First-principles data

At the rev-vdW-DF2 level, dissociation of adsorbed cyclo[C(C(C)(CH$_3$))CHCHC(C)CHCH] into cyclo[C(C(C)(CH$_3$))CHCC(C)CHCH]* and H* on Ru(10$\bar{1}$1) (remark: not checked against measurements) shows a ΔE of reaction with adsorbates at infinite separation of 0.06 eV. At the transition-state theory on rev-vdW-DF2//r2SCAN+rVV10 level, the etch step (*N)2SiF2 + HF(g) → (*N)SiF3 + *NH (HF breaking the Si-N back bond; once the site has reacted with 1 HF) on NH$_2$/NH-terminated a-Si$_3$N$_4$ (4.3 NH$_2$ nm⁻², 4.3 NH nm⁻²) (fourfold-coordinated Si, initially 1.59/1.61 Å from its F neighbors and 1.73/1.75 Å from its N neighbors, 1.73 Å bond dissociates, 1.16 nm² simulation cell) (remark: r2SCAN+rVV10 missed its lab check on barriers; its edge-sharing tetrahedra may be unusually reactive; one patch of a glass that a learned potential made; one site of one small amorphous model; the surface is metastable, as it has a lower form) shows a log10 of the rate of passage through the TS in s⁻¹ per free site from the gas-phase reactant at 1 Torr and 25 °C of -9.9, a log10 of the rate of passage through the TS in s⁻¹ per free site from the gas-phase reactant at 1 Torr and 250 °C of -4.6, a log10 of the rate of passage through the TS in s⁻¹ per free site from the gas-phase reactant at 1 Torr and 600 °C of -1.8, a log10 of the rate constant in s⁻¹ for reaction from the adsorbed state at 25 °C of -6.5, a log10 of the rate constant in s⁻¹ for reaction from the adsorbed state at 250 °C of 1.6 and a log10 of the rate constant in s⁻¹ for reaction from the adsorbed state at 600 °C of 5.9. According to PBEsol ΔSCF on r2SCAN geometries, Al on Sn's site next to Ta on Sn's site in rutile SnO2 (P42/mnm) (charge 0, atom: Al with 6 O at 1.91 to 2.08 Å, part of the defect) (remark: such values missed their lab check, which had only other elements) has an Al 2p core-level shift with respect to Al_Sn in the -1 charge state of 0.70 eV. According to rev-vdW-DF2, CHCHNH/NiSi(010) (Ni/Si-terminated, axis convention b < a < c) (remark: this method missed its lab check) has a reaction energy to form it from the gases CH$_4$, NH$_3$ and H$_2$ of 1.41 eV. At the transition-state theory on CCSD(T)//PBE0-D3(BJ) level, the gas-phase reaction Ti(C5Me5)(OMe)3 → Ti(C5Me5)H(OMe)2 + HCHO (remark: not checked against measurements) shows a log10 of the high-pressure-limit unimolecular rate constant k∞ in s⁻¹ at 200 °C of -13.0, a log10 of the high-pressure-limit unimolecular rate constant k∞ in s⁻¹ at 300 °C of -8.5 and a log10 of the high-pressure-limit unimolecular rate constant k∞ in s⁻¹ at 400 °C of -5.3. According to DFT-r2SCAN, regular homopolar Si-Si bond near the Si$_4$O$_5$N$_2$/Si(001) interface (0.1 Å into the amorphous Si4O5N2 from interface 2, total charge 0, reaction: Si-Si + H2 → Si-H + H-Si) (remark: one path at one site in one model; not checked against measurements) has an initial-state energy on the reaction path, measured from the bare neutral site and isolated H$_2$ of 0.24 eV and an energy change from the isolated neutral site and gaseous H$_2$ to the final state of 1.34 eV. According to DFT-r2SCAN, the N_O defect in a-In-Ga-Zn-O with a cation ratio of In:Ga:Zn = 2:3:1 (defect charge state 0, N forming bonds of 1.94 Å with Ga and of 2.13 and 2.25 Å with In) (remark: a learned potential made the glass) has a Bader charge q$_{Bader}$ of that N of -1.18 e. At the ωB97M-V/SMD//B3LYP-D4 level, the intermediate in the aqueous cleavage of the In-As bond of InCl2(H2O)-AsH2 (a cluster model of InAs) by acid hydrolysis with H3O⁺ (3 further explicit waters, etchant at 1 mol/L, hydrolysis; at this point: with the bond whole and no new group other than water on the metal) shows a bond order (Wiberg) of the In–As linkage to the departing fragment of 0.56, a net atomic charge of the indium centre from intrinsic atomic orbitals of 1.21 e and an IAO partial charge of the leaving arsenic atom of 0.32 e. According to DFT-PBEsol, lanthanum and niobium co-doped o-HfO$_2$ (Pbcn), dopant contents 6.25% La and 6.25% Nb of cation sites (fully relaxed, single Hf$_{28}$La$_2$Nb$_2$O$_{64}$ SQS) (remark: not checked against measurements) has a minimum pseudocubic lattice parameter of 4.961 angstrom, a b$_{pc}$ (a$_{pc}$ ≤ b$_{pc}$ ≤ c$_{pc}$) of 5.195 angstrom and a longest pseudocubic axis of 5.678 angstrom. At the r2SCAN with HSE06 band edges level, interstitial B in HfZrO4 (Cmmm) (with the pure elements as reservoirs) (remark: a lower state may be missing; not checked against measurements) shows a defect formation enthalpy with the Fermi energy at midgap of -1.46 eV and a q minimizing the formation energy E$_f$(q) at E$_F$ = E$_g$/2 above the VBM of 3 e. According to r2SCAN with semicore states, a Zn atom (bonded to 4 O at 1.93 to 2.02 Å) in non-crystalline In–Ga–Zn oxide with [In]:[Ga]:[Zn] = 4:2:3 (melt-quench model no. 6, without defects) (remark: such values missed their lab check; a learned potential made the glass; the sign means little, as η is near 1) has a zinc-67 quadrupolar coupling C_Q of 14.2 MHz. According to optB88-vdW//rev-vdW-DF2, CHNH adsorbed on the Mo(111) surface (remark: the same calculation in rev-vdW-DF2 missed its lab check) has a reaction energy to form it from the gases CH$_4$, NH$_3$ and H$_2$ of 0.59 eV.